First-principles data

- bare Co(0001), surface Co atom (bonded to H and 9 Co; level with the adsorbate-free surface's top heavy atom; one of 4 alike) beside the adsorbed product of the step H2 → H* + H* (H2 dissociates at a bond to H), coverage 1.19 per nm²: PBEsol ΔSCF on r²SCAN+rVV10 geometries (remark: the product may have lower forms; about the mean of a spin-split line) Co 2p3/2 BE shift from the substrate signal -0.17 eV